DFT results

We ran HSE06 on Cd substituting for Al in ScRhGaAl4 (P4/mmm) (1 in 16) and found that its substitution energy E_sub is 0.87 eV.
We ran HSE06+D3 on a free-standing 2D crystal of BSe (boron monoselenide) (P-3m1, no. 164) (2 layers) and found that its cleavage energy Ecl is 0.23 J m-2.
When a (11-20) slab of BaVRuO6 (P312, no. 149) (5.1 Å film) is calculated with HSE06 (remark: not the ground state), the surface energy is 0.19 J m-2.
When the (110) surface of TiNb3 (Fm-3m) (4.6 Å film) is calculated with PBEsol, the average DOS within approximately ±0.2 eV of the Fermi level is 1.529 states/eV per atom.